With r2SCAN, we obtain for the Sn_P defect in zincblende GaP (net charge -1 e) (remark: such values missed their lab check, which had only other elements; one k-point can split like atoms by about 0.3 eV) a Ga 2p ΔBE (initial state, defective minus perfect crystal, 4-atom average at 2.5 Å from the defect center) of -0.85 eV and a P 2p ΔBE (initial state, defective minus perfect crystal, 12-atom average at 3.9 Å from the defect center) of -0.32 eV.